Q: What does WC give for the lithium calcium germanide Li2CaGe in #225?
A: The DOS within ~0.2 eV of EF is 0.074 states/eV per atom.

Task: estimate the PET-OMAD-S (machine-learned potential) result for BaMgBiH in P3m1 (remark: without LO-TO splitting).
Answer: top zone-centre optical mode 986 cm⁻¹

Q: What does HSE12s give for the (010) surface plane of iron gallium germanide FeGaGe in #70 (4.3 Å film)?
A: The DOS within ~0.2 eV of EF is 0.333 states/eV per atom, the spin polarization P close to the Fermi level is -16.36 % and the maximum atom-resolved spin moment is 3.169 Bohr magnetons.

Task: estimate the PET-OMat-S (machine-learned potential) result for intermetallic Co2Ni4CuPt3 in #5.
Answer: polycrystalline shear modulus in the Voigt-Reuss-Hill approximation 84.11 GPa, polycrystalline Young's modulus (Hill) 220.1 GPa, highest Γ-point phonon frequency of the simulation cell 250.1 cm⁻¹, mixing energy relative to CoNi2Cu2 and CoNi2Pt2 in the Imm2 structure -13.43 meV per atom, Poisson's ratio (Hill) 0.308 and polycrystalline longitudinal elastic wave velocity vl 4.777 km s⁻¹

Q: What does r2SCAN+rVV10 give for SrPdAuAs2 in P4/nmm?
A: The calculated energy gap is 0.00 eV.

Q: What does DFT (r2SCAN) give for a (110)-oriented intermetallic Ti2RuRh surface in #225 (6.5 Å film)?
A: The workfunction is 4.50 eV.

Q: What does MACE-MPA-0 (machine-learned potential) give for the (11-20) surface plane of magnesium lanthanum tin oxide MgLa2SnO6 in #148 (5.7 Å film)?
A: The E_surf is 0.94 J m⁻².

Task: estimate the optB88-vdW result for MgYAg6 in C2/m.
Answer: DOS within ~0.4 eV of EF 0.392 states/eV per atom

Task: estimate the DFT (LDA) result for YClBr2 in #12.
Answer: harmonic mean of the directional hole effective masses 1.378 m0

Q: What does DFT (r2SCAN) give for intermetallic Ta2Nb2Ru in #139?
A: The formation energy per atom is -0.25 eV per atom.

Q: What does PET-OMat-S (machine-learned potential) give for intermetallic TaPt in #51?
A: The volume is 16.4 Å^3/atom.

Task: estimate the PBEsol+SOC result for the (110) surface of MnRhNiGa in F-43m (4.2 Å film).
Answer: calculated energy gap 0.00 eV

Task: estimate the DFT (LDA) result for the Mo(Al)^{0} defect (next to 4 Al, 2 Mo and 6 Ti) in intermetallic Ti4MoAl3 in #8 (32-atom cell).
Answer: DOS within ~0.4 eV of EF 0.894 states/eV per atom

Q: What does DFT-PBEsol give for the P(S) defect in MoCS in #36 (1 in 12)?
A: The DOS within ~0.4 eV of EF is 0.254 states/eV per atom.

Task: estimate the SG4 result for a (010)-oriented intermetallic V4Pd surface in #69 (8.5 Å film).
Answer: DOS within ~0.2 eV of EF 1.186 states/eV per atom

Task: estimate the PET-OMat-S (machine-learned potential) result for intermetallic Ru4Ir4Co in #139.
Answer: lowest Γ-point phonon frequency excluding acoustic modes (imaginary reported as negative) 112.5 cm⁻¹